Calculated properties

compound, space group, system, method, remark, result
polar orthorhombic ZrO2 (space group 29) with cation-site Er at 6.25% and compensating O vacancies on 1.56% of the O sublattice, -, "epitaxially strained to the (001) plane of the polar phase at -2% biaxial strain, in its own lowest-energy orientation, single Zr30Er2O63 SQS", GGA-PBEsol, not checked against measurements, energy relative to the polar Pca21 film -23.6 meV per formula unit
GaAs, -, "As_Ga–Be_Ga, lowest-energy configuration for each charge state", r²SCAN, -, "relaxation volume (charge -1, Fermi level at the valence band top) -1.7 Å³; relaxation volume (charge -1, Fermi level at the conduction band bottom) -19.5 Å³; slope of the formation energy with tensile biaxial strain in the (001) plane (charge -1, Fermi level at the valence band top, minimum over orientations) 7 meV/%; slope of the formation energy with tensile biaxial strain in the (001) plane (charge -1, Fermi level at the valence band top, maximum over orientations) 10 meV/%; slope of the formation energy with tensile strain under uniaxial stress along [110] (charge -1, Fermi level at the valence band top, minimum over orientations) -4 meV/%; slope of the formation energy with tensile strain under uniaxial stress along [110] (charge -1, Fermi level at the valence band top, maximum over orientations) 14 meV/%"
c-In2O3, -, "Ga_In–N_O, charge 0, spin 1/2, on the In site with 6 O at a mean 2.19 Å, about C1 symmetry, nucleus: In with 5 O at 2.10 to 2.22 Å and 1 N at 2.49 Å, 2.49 Å from the atom with the most spin", DD-PBE0 on HSE06 geometries, -, quadrupole coupling eQVzz/h of ¹¹⁵In -129 MHz; net spin on the atom (in its Voronoi cell) 0.013 electrons
rutile GeO2, P4_2/mnm, "Ni_Ge, Q = -2, S = 1, pseudo-D2h symmetry", PBEsol on HSE06 geometries, -, net spin on all the Ge atoms 0.05 electrons; net spin on all the Ni atoms 1.55 electrons; net spin on all the O atoms 0.40 electrons
V_N near the Si3N4/GaN(1-100) interface, -, "0.5 Å into GaN from interface 2, local environment 3 Ga + 1 Si", HSE, one site in one model; this method missed its lab check, vertical level above valence band of GaN (charge 0 to -1) 3.27 eV; relaxation energy after the vertical transition (charge 0 to -1) 0.82 eV; vertical level above valence band of GaN (charge -1 to 0) 1.66 eV; relaxation energy after the vertical transition (charge -1 to 0) 0.78 eV; mass-weighted displacement ΔQ between the charge states (0/-1) 2.9 amu^½ Å
CH3N(CH)CH3 adsorbed on θ-CuAl2(101) (Al/Cu-terminated), -, -, RPBE//rev-vdW-DF2, the same calculation in rev-vdW-DF2 missed its lab check, "formation energy (against CH4(g), NH3(g) and H2(g)) 4.43 eV"
reaction cyclo[CH(SiH)CHCHCHCH]* → (Cp)* + SiH* on Co/Si-terminated CoSi2(110), -, -, r²SCAN+rVV10//rev-vdW-DF2, the same calculation in rev-vdW-DF2 missed its lab check, activation barrier from the adsorbed reactant 0.71 eV
a-HfO2 between platinum (111) contacts, -, "Pt atom (bonded to 1 N at 1.96 Å, 7 Pt at 2.71 to 2.83 Å and 1 Hf at 3.50 Å; bonded to the added N; in the electrode's outer plane) at interstitial N (0.9 Å outside the electrode's outer plane) in a stack", PBEsol ΔSCF on r²SCAN geometries, "atoms' shifts narrowly missed their lab check; one small model of the interface; the stack has a lower, rebuilt form", core-level Pt 4f binding-energy shift (relative to the same atom without the defect) 0.67 eV; initial-state part of the Pt 4f shift (relative to the same atom without the defect) 0.51 eV; final-state (screening) part of the Pt 4f shift (relative to the same atom without the defect) 0.16 eV
[Sn(HPO4)(OH)3(H2O)2]⁻ in aqueous solution, -, "octahedral, singlet, ligand bound by 1 phosphoryl O, protonated at phosphoryl O; ligand, in any protonation state: phosphate", B3LYP-D4/C-PCM with no outer waters, -, O-H bond length of the most positive H 0.972 Å; zero-point energy 304.8 kJ/mol; coordination number of Sn 6
rutile SnO2, P4_2/mnm, "In_Sn, charge 0, spin 1/2, about Cs symmetry, nucleus: Sn with 6 O at 2.04 to 2.07 Å, 4.74 Å from the atom with the most spin", r²SCAN on HSE06 geometries, -, net spin on the atom (in its Voronoi cell) -0.001 electrons
interstitial H in amorphous In-Ti oxide (In:Ti = 5:1), -, -, HISS, a learned potential made the glass; not checked against measurements, "standard deviation over sites of the lowest single-hop barrier (charge +1, the proton moves to another O) 0.33 eV"
"Cu(acac)2 + Al(C2H5)3 → Cu(C2H5)(acac) + Al(C2H5)2(acac) (ligand exchange, gas phase)", -, acac: acetylacetonate, ωB97M-V//ωB97X-D3(BJ), not checked against measurements, reaction enthalpy at 298 K -108.4 kJ/mol; Gibbs energy of reaction at 100 °C and 1 bar -112.5 kJ/mol; Gibbs energy of reaction at 200 °C and 1 bar -113.9 kJ/mol; Gibbs energy of reaction at 300 °C and 1 bar -115.3 kJ/mol; Gibbs energy of reaction at 400 °C and 1 bar -116.8 kJ/mol
hydroxylated α-phase Al2O3(0001) at 15.3 bridging OH per nm², -, "reaction O-H* + Al(acac)3 → O-Al(acac)2* + Hacac (first ligand exchange), 1.37 nm² supercell", r²SCAN+rVV10, crowded by its periodic images; other bonds change too, "change in the cell's outward dipole (at the transition state, from the surface before the step) 0.29 e Å; Hirshfeld charge of the reacting H atom (at the transition state) 0.11 e; Hirshfeld charge of the reacting Al atom (at the transition state) 0.45 e"
"breaking of the In-As bond in a cluster model of InAs, In(OH)2(H2O)-AsH2, on reaction with HF in the aqueous phase", -, "6 addl. explicit H2O, 1 M etchant, alt. path (not lowest found), ligand association at the metal first", LC-ωPBE-D3(BJ)/SMD//B3LYP-D4, "this method missed its lab check; rough, as a constrained structure stands in for a saddle; the metal has fewer neighbors than in many solids, so may react far more easily than its film; the metal may hold too few waters; ωB97M-V's barriers on metals are below measured ones", Gibbs energy barrier at 25 °C (largest rise from the reactants or any minimum reached first) 73.8 kJ/mol
Ta2N, P-31m, "He trapped at a vacancy of N, the lowest of the inequivalent N sites, He next to 3 Ta", PBEsol on rescaled r²SCAN geometries, not checked against measurements, "binding energy of interstitial He to the vacancy (positive if they attract, without zero-point energy) 1.17 eV; binding energy of interstitial He to the vacancy (positive if they attract, with zero-point energy from r2SCAN) 1.16 eV"
α-quartz SiO2, -, "Al_Si–Li_i, charge -1, spin 1/2, about C1 symmetry, nucleus: Al with 4 O at 1.70 to 1.76 Å and 1 Li at 2.56 Å, part of the defect, 5.06 Å from the atom with the most spin", PBEsol on HSE06 geometries, this charge is never the stable one; the isotropic part lacks core polarization, isotropic ²⁷Al hyperfine coupling a 0.74 MHz; axial ²⁷Al hyperfine coupling b (A∥ = a + 2b) 0.16 MHz
formation of the NbCl4⁺/CF3⁻ ion pair in electron collisions with free Nb(CF3)Cl4 molecules, -, -, PBE0-D3(BJ)//ωB97X-D3(BJ), not checked against measurements, thermochemical threshold energy at 0 K 7.61 eV
otherwise clean (10-10)-oriented InN surface, -, "reaction In(CH3)2* → InCH3* + CH3* (decomposition of an adsorbed fragment; the group's CH3 moves to a surface In atom that is three or more bonds from its site, and its In atom bonds to a surface N atom that is two bonds from its site) at two bonded surface atoms (In-H and N-In(CH3)2), 1.61 nm² surface cell", r²SCAN+rVV10, not checked against measurements; the initial surface has a lower form; the surface rearranged as it relaxed, "reaction energy -0.30 eV; reaction energy (to the product, at the best site found) -1.00 eV"
interstitial H near the interface of HfO2 on Si(001), -, "0.2 Å into the Si from interface 1, the upper (001) face of Si against HfO2, bonded to 1 O at charge +1, bonded to 2 Hf at charge -1", HSE, one site in one model; a metastable level; its rebonding leaves an atom further out short of a bond; its depth differs with its charge; this method missed its lab check; includes rebonding, vertical level above valence band of Si (charge 0 to -1) 0.71 eV; relaxation energy after the vertical transition (charge 0 to -1) 0.56 eV; mass-weighted displacement ΔQ between the charge states (0/-1) 9.5 amu^½ Å
the aqueous equilibrium [Ru(OH)4(H2O)2] + HSO4⁻ + H⁺ ⇌ [RuO(SO4)(H2O)4] + H2O, -, "ligand, in any protonation state: sulfate", ωB97M-V/C-PCM//B3LYP-D4 with no outer waters and a literature proton hydration energy, "not checked against measurements, and ωB97M-V/SMD's mean absolute error on binding constants is 9.3 log units", log10 of the equilibrium constant at 25 °C 6.8
monoclinic HfO2, P21/c, "Sn on Hf's site next to Sr on Hf's site, charge -1, spin 1/2, about C1 symmetry, nucleus: O with 1 O at 2.12 Å and 3 Hf at 2.14 to 2.19 Å, with the most spin", r²SCAN on HSE06 geometries, this charge is never the stable one, quadrupole coupling eQVzz/h of ¹⁷O -7.46 MHz; net spin on the atom (in its Voronoi cell) 0.506 electrons
atomic H adsorbed on Al-terminated γ-TiAl(110) precovered with 8.8 Cl per nm², -, surface cell area 1.37 nm², rev-vdW-DF2, the surface itself rearranges; the layer rearranges into a lower form than its reference; an adsorbed state may be short-lived; the layer has a lower arrangement that the search missed; the search may have missed a lower arrangement of the layer; may include a further rebuilding of the surface; the layer is metastable, net Bader charge on the adsorbate -0.72 e; work function change on adsorption 0.25 eV; highest harmonic wavenumber of the adsorbate 1216 cm-1
single Pt-for-Ta substitution 0.6 Å deep in the N-terminated ε-TaN(10-11) slab, -, -, rev-vdW-DF2, -, height of Pt above the clean surface's top atoms -0.58 Å; displacement of Pt from the lattice site 0.64 Å; distance from Pt to the nearest N 2.05 Å; distance from Pt to the nearest Ta 2.54 Å; Bader charge of Pt -0.14 e; largest displacement of a host atom 0.19 Å
[CeF3(OH)(H2O)3]⁻ in aqueous solution, -, "capped octahedral, doublet", ωB97M-V/SMD//B3LYP-D4 with 12 explicit outer waters, -, total intrinsic atomic orbital charge on the outer waters -0.22 e